{"formula": "monoclinic AlCu", "sg": "C2/m, no. 12", "case": "substitutional F (F_Al) in the off-centre configuration, Al 4i site having Cu as its 1NN at 2.43 Å, cell setting with β = 125°", "xc": "LAK + defect scattering theory", "remark": "not checked against measurements", "average residual resistivity per at.% over crystal directions, dilute limit [μΩ cm per at.%]": 21.1}
{"formula": "the gas-phase dissociation GaHMeCl⁻ → GaMeCl⁻ + H", "xc": "ωB97M-V//ωB97X-D3(BJ)", "remark": "not checked against measurements", "energy change on dissociation at 0 K [eV]": 1.93}
{"formula": "In-Ga-Zn oxide (amorphous, 1:1:4 metal atomic ratio)", "case": "Zn atom (bonded to 5 O; to 6 O without the defect; 3.30 Å from the defect) at an O vacancy (charge +2; the missing O was bonded to 1 In and 3 Zn; nearest metals Zn at 2.0 Å, Zn at 2.3 Å, In at 2.4 Å, Zn at 2.6 Å and Zn at 3.3 Å)", "xc": "r²SCAN", "remark": "not checked against measurements; a learned potential made the glass; without the cell's charged background, about 0.2 eV higher per unit of positive charge; with the core hole its sign may differ", "Zn 1s binding energy shift without final-state effects, relative to the Zn average in the defect-free film [eV]": -0.09, "ΔEB(Zn 1s, initial state) with respect to the same site in the defect-free cell [eV]": -0.09}
{"formula": "diamond cubic Si", "sg": "Fd-3m", "case": "Zn on Si's site next to interstitial Li, charge -1, C3v symmetry", "xc": "RPBE at r2SCAN's lattice", "d(Li–Zn) at the defect (64-atom host supercell, 1 k-point) [Å]": 2.349}
{"formula": "In-Ga-Zn oxide (amorphous, 2:2:1 metal atomic ratio)", "case": "In atom (bonded to 6 O; 3.84 Å from the defect) at interstitial H (charge +1; as a hydroxyl; nearest metals Ga at 2.3 Å, Ga at 2.4 Å, Ga at 2.6 Å, Zn at 2.7 Å and In at 2.7 Å)", "xc": "HSE06 on r2SCAN geometries", "remark": "such values missed their lab check, which had only other elements; a learned potential made the glass", "quadrupole coupling constant C_Q of ¹¹⁵In [MHz]": 136}
{"formula": "bare Ru(0001) slab", "case": "reaction Ru(tmm)(CO)3 → Ru(tmm)(CO)2* + CO* (Ru(tmm)(CO)3 = tricarbonyl(trimethylenemethane)ruthenium) at a full inhibitor layer of isopropanol (bound by iPrOH → C3H7O* + ½ H2; 3.8 per nm²), 1.57 nm² of surface per supercell", "xc": "rev-vdW-DF2//r2SCAN+rVV10", "remark": "not checked against measurements; from a constrained structure, not a true saddle; the inhibitors move aside, over an unknown barrier; the top may be a constrained point on the way into the layer", "ETS relative to the separated reactants [eV]": 1.08, "ΔETS, inhibited minus uninhibited surface, each at its best site [eV]": 4.42}
{"formula": "amorphous InGaO_x (In/Ga = 1/5)", "case": "13 non-hydroxyl O atoms (those within 4 Å of the defect) at interstitial H (charge -1; as a hydroxyl; nearest metals Ga at 2.3 Å, Ga at 2.4 Å, In at 2.6 Å, Ga at 2.8 Å and Ga at 3.0 Å)", "xc": "r²SCAN", "remark": "not checked against measurements; a learned potential made the glass; metals trap two of the electrons, and in HSE06 such forms are almost never as stable as charge +1; without the cell's charged background, about 0.2 eV higher per unit of positive charge", "site-averaged initial-state O 1s CLBE shift relative to the same sites without the defect [eV]": -0.30}
{"formula": "unsupported (001) nanosheet comprising 6 cationic layers of t-ZrO2 (P42/nmc)", "case": "orientation given for a 3.6 × 3.6 × 5.2 Å bulk cell, top and bottom each with 2 × (O exchanged for 2 F) per 26 Å²", "xc": "one-shot HSE06 on r2SCAN+rVV10 orbitals and geometries", "remark": "not checked against measurements", "energy of the parent bulk crystal relative to the bulk monoclinic (P21/c) phase [meV per cation]": 96.6}
{"formula": "bare TiN(100)", "case": "reaction HfCl4 → HfCl3* + Cl* at a full inhibitor layer of pyridine (bound by pyridine → C5H4N* + ½ H2; 4.5 per nm²), less one molecule per cell,, 1.78 nm² cell", "xc": "optB88-vdW//r2SCAN+rVV10", "remark": "not checked against measurements; an unconfirmed saddle; other bonds change too", "ETS relative to the separated reactants [eV]": -0.18, "activation barrier from the adsorbed state [eV]": 0.81, "ΔETS, inhibited minus uninhibited surface, each at its best site [eV]": 1.66}
{"formula": "InGaZnO4:W (R3m, 25% substitution on the In site, [W] = 3.1×10²¹ cm⁻³)", "case": "Ga and Zn ordered into separate layers, periodic impurities in the neutral charge state, lattice vectors from r2SCAN before doping, SOC off", "xc": "r²SCAN", "remark": "not checked against measurements; dopant states pin the Fermi level, so the carrier count is an estimate", "band velocity relative to the undoped band's (corrected for the array's band folding, conduction band, at the level that 0.5 electrons per dopant would reach)": 0.95, "spectral weight kept by the unfolded band (conduction band, at the level that 0.5 electrons per dopant would reach) [%]": 92, "share of the band on W (conduction band, at the level that 0.5 electrons per dopant would reach) [%]": 4.3, "share of the band on the replaced atom before doping (conduction band, at the level that 0.5 electrons per dopant would reach) [%]": 6.2}
{"formula": "cubic CoSi2", "sg": "Fm-3m, no. 225", "case": "iron incorporated on the cobalt sublattice (Fe_Co)", "xc": "PBEsol + defect scattering theory", "remark": "not checked against measurements", "residual resistivity increase per at.% of defects, dilute limit [μΩ cm per at.%]": 1.11}
{"formula": "metal-ferroelectric-metal stack of (001)-oriented Pca2_1 Hf0.5Zr0.5O2 and Si-terminated CoSi2(001) at zero bias", "case": "monodomain ordered-alloy film 6 cation layers thick, fluorite-type CoSi2 strained into registry with it, atomically sharp interfaces, cubic fluorite taken as zero polarization", "xc": "TASK on r2SCAN+rVV10 geometries", "remark": "not checked against measurements; the electrode is strained by up to 5.1%; the film is so thin that its interfaces distort its middle", "out-of-plane E-field in the film (negative if depolarizing) [MV/cm]": -0.4}
{"formula": "GaS/α-In2Se3 heterostructure (monolayer on polar monolayer)", "case": "2×2/√3×√3 interface, twist θ = 30°, polar sheet strained to commensurability, its P away from GaS, contact on its CN = 6 side", "xc": "HSE06 on r2SCAN+rVV10 geometries", "remark": "not checked against measurements", "valence band maximum relative to the vacuum above (at 0.62 of the way from Γ to M in the supercell's folded zone) [eV]": -6.685, "proportion of the valence-band-edge state localised in layer 1 from the bottom [%]": 18, "proportion of the valence-band-edge state localised in layer 2 from the bottom [%]": 82, "CBM at Γ of the folded supercell Brillouin zone, referenced to the top vacuum level [eV]": -5.519, "contribution of layer 1 from the bottom to the conduction band minimum [%]": 97, "contribution of layer 2 from the bottom to the conduction band minimum [%]": 3}
{"formula": "aqueous-phase [Al(OH)(H2O)5]2+", "case": "singlet with an octahedral ligand arrangement", "xc": "B3LYP-D4/C-PCM with 12 explicit outer waters", "mean Al–OH bond distance [Å]": 1.838, "mean Al–O(aqua) distance [Å]": 1.932, "mean number of hydrogen bonds accepted from the solute by outer-shell water molecules": 10.3, "average number of H-bonds accepted from outer-shell waters": 2.7}
{"formula": "hexagonal ReB2", "xc": "RPBE", "remark": "not checked against measurements", "combined area of the spin-up and spin-down Fermi surfaces [Å⁻²]": 27.5, "average carrier speed at the Fermi level [×10⁵ m/s]": 8.06, "Fermi-level DOS per atom [states/(eV atom)]": 0.219}
{"formula": "gas-phase reaction Si(CH3)3(NHSi(CH3)3) + cyclo[NHSiH2NHSiH2] → Si(CH3)3(NHSiH2NHSiH2NHSi(CH3)3)", "case": "second reactant: a molecular model of a silazane ring of two Si; surface modeled: silicon nitride", "xc": "PW6B95-D3(BJ)//ωB97X-D3(BJ)", "remark": "not checked against measurements; a structure keeps a stray imaginary mode", "ΔH_rxn at 298 K [kJ/mol]": -103.9}
{"formula": "(101)-oriented α-cristobalite SiO2 with a single-silanol surface concentration of 4.9 × 10¹⁴ cm⁻²", "case": "C atom (in a molecule with no bond to the surface; bonded to 3 F and C) of intact adsorbed CF3COOH, 0.61 nm⁻² coverage", "xc": "r2SCAN ΔSCF on r2SCAN+rVV10 geometries", "remark": "its lab check passed, but had no case like this", "C 1s core ionization energy (relative to the vacuum level of the surface with no adsorbate, calibrated using one experimental peak) [eV]": 298.63}
{"formula": "m-phase Hf0.5Zr0.5O2 (P21/c) with a silicon content of 6.25% of all cations", "case": "polar-phase (111) in-plane lattice, ε∥ = +2%, this phase in its lowest-energy epitaxial orientation, single quasirandom Hf15Zr15Si2O64 supercell", "xc": "r2SCAN+rVV10", "average AIM (Bader) charge of Si [e]": 3.28, "average AIM (Bader) charge of Hf [e]": 2.72, "average AIM (Bader) charge of Zr [e]": 2.68, "average AIM (Bader) charge of O [e]": -1.37}
{"formula": "O interstitial in amorphous In-Ga-Zn-O (In:Ga:Zn = 1:1:2)", "case": "charge -2, as an oxide ion, with O bonded to Zn at 1.90 Å, Ga at 2.03 Å, Zn at 2.07 Å, In at 2.17 Å", "xc": "r²SCAN", "remark": "a learned potential made the glass", "wavenumber of the highest harmonic normal mode of the defect in a frozen host [cm-1]": 579, "Bader partial charge on that oxygen [e]": -1.29}
{"formula": "gas-phase dissociative ionization e⁻ + SiF3(StBu) → SiF2(StBu)⁺ + F + 2 e⁻", "xc": "r2SCAN-D4//ωB97X-D3(BJ)", "remark": "not checked against measurements", "Eth (thermochemical, 0 K) [eV]": 13.91}
{"formula": "the reaction Ru(EtCp)* + H* → Ru* + EtCpH* on Al-terminated RuAl(100)", "case": "EtCpH: 1-ethylcyclopentadiene", "xc": "RPBE//rev-vdW-DF2", "remark": "this method puts whole depositions too far uphill", "reaction energy relative to isolated adsorbed species, without coadsorbate interactions [eV]": 1.66}
{"formula": "Se on W's site in free-standing monolayer WSe2 (2H) under 4% biaxial tension", "xc": "rev-vdW-DF2", "remark": "such values missed their lab check", "ε(1+/0) − Ev [eV]": -0.17, "donor ionization energy (1+/0) [eV]": 1.26, "vacuum-referenced (+1/0) charge transition level [eV]": -5.59, "acceptor ionization energy (0/1-) [eV]": 1.14, "Ec − ε(0/1-) [eV]": -0.05, "vacuum-referenced (0/-1) charge transition level [eV]": -4.28}
{"formula": "freestanding (001)-oriented monoclinic HfO2 (P21/c) thin film with a thickness of 6 cation layers", "case": "2×1 cell, bare, doped with 2 Y for Hf and 1 O vacancy per 53 Å² cell, dopants in the outermost cation layer", "xc": "r2SCAN on r2SCAN+rVV10 geometries", "remark": "not checked against measurements", "dissolution energy of bixbyite Y2O3 with displaced host cations forming monoclinic HfO2 [eV per Y]": -0.192, "doping-induced shift of the dopant-side vacuum level relative to the far-side vacuum level [eV]": -0.71}
{"formula": "initially bare InP(110) surface at HF coverage of 2.0 nm⁻²", "case": "periodic surface cell, 1.47 nm² in area", "xc": "r2SCAN+rVV10", "remark": "a rebuilt layer, which a real surface needn't reach; from a provisional projection", "ICOHP_avg,before of retained P–In back bonds for surface P that ends up bonded to 1 added H [eV]": -5.07, "back-bond strength as mean ICOHP after modification, intact P–In bonds of surface P bonded to 1 added H [eV]": -4.80}